| crystal | symmetry | functional | result |
|---|---|---|---|
| Bi$_{2}$NiRuZr$_{2}$ | I$\bar{4}$2d | r2SCAN+SOC | spin-orbit-induced spin splitting in the valence band 6 meV; α (VB spin splitting) 0.22 eV Å; spin splitting Δ$_{CB}$ 0.00 meV |
| BaYAuSe2S | Cmcm | r2SCAN+SOC | spin-orbit-induced spin splitting in the valence band 0.00 meV; α (VB spin splitting) 0.00 eV Å; spin splitting Δ$_{CB}$ 0.00 meV; spin-splitting strength α in the conduction band 0.00 eV Å |